Simulation summary

Formula & Symmetry & System & Functional & Remark & Lowest zone-centre optic mode frequency (negative when imaginary) [cm-1] \\
\hline
tetragonal ordered Sn₀.₂₅Si₀.₇₅ & P4̄m2, #115 & - & DFT (PBEsol) & - & 88.19 \\
Sn3SrNb2O9 & P-3m1 & - & MACE-MPA-0 (machine-learned potential) & - & -173.9 \\
LiH & Fm-3m & -1.5% uniaxial strain along [110] & MACE-MPA-0 (machine-learned potential) & - & 647.3 \\
rhombohedral AlFeBi₂O₆ & R3, #146 & - & PET-OMat-S (machine-learned potential) & not the ground state & 82.80 \\
beta-AlLi & Fd3̄m, #227 & uniaxially strained by +1% along [001] & PBE+D3(BJ) & - & 291.1 \\
SiGe & P3m1 & +1.6% biaxial strain in the (0001) plane & PET-OMAD-S (machine-learned potential) & - & 55.84 \\
delta-WN & P-6m2 & -0.75% biaxial strain in the (0001) plane & DFT (PBEsol) & - & 482.1 \\
tetragonal ZrTi₂Sr₃O₉ & P4/mmm, #123 & - & MACE-MPA-0 (machine-learned potential) & - & -212.5 \\